Formula, Symmetry, System, Theory, Remark, Result, observed
SrSi2-type barium silicide, -, -, HSE06, -, theoretical band gap 0.37 eV, "BaSi2 (phase not stated): band gap 1.3 eV (indirect, approximate)"
CuHgF5, P-1, "neutral Hg-on-Cu antisite, supercell size: 28 atoms, reference: pure elements", SevenNet-l3i5 (machine-learned potential), -, formation energy E_f 1.03 eV, -
Rb2Ag2HfS4, C222, "Nb atom occupying a Hf lattice site, 1 out of 4", r2SCAN+D3(BJ)-ATM, -, net μ_spin per cell 1 μ_B; highest spin magnetic moment among all atomic sites 0.582 μ_B, -
YScInN3, Pmmn, "(010) surface plane, 11.8 Å thick", LDA, -, electron affinity (EA) 3.22 eV, -
HfZr2TaSe8, P2/m, "S substituting for Se (site 3 of 4), 1 in 16", vdW-DF3-opt2, -, average DOS within approximately ±0.4 eV of the Fermi level 0.314 states/eV per atom, -
Cs2CdNiF6, Fm-3m, "neutral vacancy on the F sublattice, 30-atom supercell", DD-r2SCANH, not the ground state, theoretical largest gap near EF 3.994 eV; theoretical ε(lowest unoccupied) − ε(highest occupied) 1.861 eV; net μ_spin per cell 5 μ_B; highest spin magnetic moment among all atomic sites 1.849 μ_B, -
YIn2Sc3Pd6, Immm, -, r2SCAN+D3(BJ)-ATM, -, cell volume per atom 18.0 Å³/atom, -
CdSb2, P-3m1, -, r2SCAN, -, average DOS within approximately ±0.4 eV of the Fermi level 0.426 states/eV per atom, -